First-principles data

1. MgZn2S3 (Cmc21, orthorhombic): r2SCAN+rVV10, harmonic lowest optical phonon at Γ (negative if imaginary) by r2SCAN 73 cm⁻¹, highest phonon at Γ without the LO shift by r2SCAN 359 cm⁻¹, lowest phonon among the waves that double the cell (negative if imaginary) by r2SCAN 57 cm⁻¹, most imaginary phonon (negative, or 0 if there is none) by r2SCAN 0 cm⁻¹, top of the phonon spectrum by r2SCAN 398 cm⁻¹, mean phonon frequency by r2SCAN 226 cm⁻¹
2. ilmenite magnesium metastannate: r²SCAN static dielectric constant 10; vs experiment: MgSnO3 (phase not stated): static permittivity = 33 (ceramic, 293 K, at 1 MHz)
3. Sc2ZrN3 (P-3m1, trigonal), spin-orbit: if heavy: r²SCAN logarithmic mean energy of the phonons that couple in r2SCAN, with any correction for spin-orbit coupling 40.9 meV, London penetration depth without defects in r2SCAN, with any correction for spin-orbit coupling 47 nm, coherence length without defects in r2SCAN, with any correction for spin-orbit coupling 1407 nm, product of λ and the phonons' mean square energy in r2SCAN, with any correction for spin-orbit coupling 856 meV²
4. TiAl3-type HfGa3: r²SCAN spin polarisation of the current, negative for the minority spin 0.00 %, lowest plasma frequency of any direction 5.12 eV, highest plasma frequency of any direction 5.71 eV, resistivity times mean free path 15.1 10⁻¹⁶ Ω m², resistivity times mean free path, along the best axis 14.6 10⁻¹⁶ Ω m², resistivity times mean free path, along the worst axis 16.2 10⁻¹⁶ Ω m²
5. MoTeSe (P-3m1, trigonal): r2SCAN with independent particles and HSE06's gap, at long wavelengths long-wave birefringence by independent particles 0.751, long-wave refractive index by independent particles 3.81
6. Al4SiO8 (C2/m): r²SCAN net magnetic moment 0.0 μB/atom
7. SiAs4Se8 (C222, orthorhombic): r2SCAN+rVV10 volume 45 Å³/atom
8. Er2O2Te (C2/c, monoclinic): TASK (remark: 4f levels left out) computed excess of the least direct gap over the band gap in TASK 0.67 eV